PdCu3 (Cmcm)
functional: PBEsol
electronic DOS in a window of about ±0.2 eV centered on the Fermi energy: 0.343 states/eV per atom

Zr-Ni-Zn compound Zr2NiZn (P4/mmm, #123)
functional: AM05
electronic DOS in a window of about ±0.2 eV centered on the Fermi energy: 1.020 states/eV per atom
average electron speed at the Fermi level: 2.687 10⁵ m/s

CsCl-type MoAl
functional: r2SCAN
electronic DOS in a window of about ±0.2 eV centered on the Fermi energy: 1.320 states/eV per atom
average electron speed at the Fermi level: 4.535 10⁵ m/s

Pb3GeSi6 (R3m, #160), in the Sn3GeSi6 lattice
functional: SCAN+rVV10
electronic DOS in a window of about ±0.2 eV centered on the Fermi energy: 0.119 states/eV per atom

In3NAs2 (P3m1, #156), (10-10)-plane biaxial strain: +2%, cell clamped out of plane
functional: SCAN
electronic DOS in a window of about ±0.2 eV centered on the Fermi energy: 0.119 states/eV per atom

Ti-Pd-Pt-Ga compound TiPdPtGa (F-43m, #216), in the TiPdNiGa lattice
functional: HSE12s
electronic DOS in a window of about ±0.2 eV centered on the Fermi energy: 0.536 states/eV per atom
average electron speed at the Fermi level: 4.408 10⁵ m/s

Hf-Zr-Ni-Al compound HfZrNi4Al2 (P-6m2, #187)
functional: PBEsol
electronic DOS in a window of about ±0.2 eV centered on the Fermi energy: 0.671 states/eV per atom
shear modulus (VRH average): 70.91 GPa
aggregate Young's modulus Y (VRH): 186.2 GPa
second-order elastic constant C11: 269.5 GPa
second-order elastic constant C12: 121.8 GPa
second-order elastic constant C13: 112.9 GPa

Ti2VSi2Ge (Cmmm, #65)
functional: PBEsol
electronic DOS in a window of about ±0.2 eV centered on the Fermi energy: 0.609 states/eV per atom
shear modulus (VRH average): 51.71 GPa
aggregate Young's modulus Y (VRH): 138.9 GPa
Poisson's ratio (Voigt–Reuss–Hill average): 0.344
isotropic aggregate V_P: 6.321 km/s
speed of sound (shear waves, polycrystal): 3.086 km/s

Si2CGe (Pmm2, #25), uniaxially strained by -1.5% along [010]
functional: PBEsol
remark: doubtful: the k-mesh, or the interpolation on it, may be too coarse
electronic DOS in a window of about ±0.2 eV centered on the Fermi energy: 0.150 states/eV per atom
average electron speed at the Fermi level: 4.636 10⁵ m/s
free-carrier plasma energy averaged over all directions: 2.610 eV
ρ_0λ averaged over transport directions: 39.01 10⁻¹⁶ Ω m²
strain-induced change in total energy: 1.631 meV atom⁻¹
stress along the uniaxial loading direction (positive for tension): -1.958 GPa

ZrNiSi (zirconium nickel silicide) (P63mc, #186), in the TiNiSi lattice
functional: PBEsol
electronic DOS in a window of about ±0.2 eV centered on the Fermi energy: 0.258 states/eV per atom
free-carrier plasma energy averaged over all directions: 2.298 eV
basal-plane Drude plasma energy ħω_p: 2.488 eV
c-axis Drude plasma frequency: 1.860 eV
ρ_0λ averaged over transport directions: 33.59 10⁻¹⁶ Ω m²
in-plane ρ_0 × λ (⊥ c): 32.09 10⁻¹⁶ Ω m²

Mn-W-V compound MnWV4 (F-43m, #216)
functional: LDA+SOC
electronic DOS in a window of about ±0.2 eV centered on the Fermi energy: 0.984 states/eV per atom
largest atomic spin magnetic moment: 2.224 μ_B
maximum absolute site-resolved orbital moment m_orb: 0.038 μ_B

rock-salt TaO, in the TaC lattice
functional: LDA
electronic DOS in a window of about ±0.2 eV centered on the Fermi energy: 0.638 states/eV per atom
average electron speed at the Fermi level: 8.203 10⁵ m/s

TaSb2 (tantalum antimonide) (P4/nmm, #129), in the HfSb2 lattice
functional: PBEsol
electronic DOS in a window of about ±0.2 eV centered on the Fermi energy: 0.557 states/eV per atom
free-carrier plasma energy averaged over all directions: 3.811 eV
basal-plane Drude plasma energy ħω_p: 4.229 eV
c-axis Drude plasma frequency: 2.791 eV
ρ_0λ averaged over transport directions: 18.19 10⁻¹⁶ Ω m²
in-plane ρ_0 × λ (⊥ c): 15.20 10⁻¹⁶ Ω m²

Ca-Mg compound CaMg (Pm-3m, #221), in the CaZn lattice
functional: BLYP
electronic DOS in a window of about ±0.2 eV centered on the Fermi energy: 0.818 states/eV per atom
average electron speed at the Fermi level: 5.130 10⁵ m/s
free-carrier plasma energy averaged over all directions: 5.273 eV
ρ_0λ averaged over transport directions: 10.90 10⁻¹⁶ Ω m²

WRu2VC4 (tungsten ruthenium vanadium carbide) (Pmm2, #25)
functional: r2SCAN
electronic DOS in a window of about ±0.2 eV centered on the Fermi energy: 0.195 states/eV per atom

HgGa4P4Te (R3m, #160), (0001)-plane biaxial strain: -3.6%, cell clamped out of plane
functional: BLYP
electronic DOS in a window of about ±0.2 eV centered on the Fermi energy: 0.131 states/eV per atom